Computed values

We ran PBEsol on calcite-type zinc carbonate ((0001) in-plane biaxial strain of +1.5%) (remark: doubtful) and found that its out-of-plane strain normal to (0001) is -1.520 %.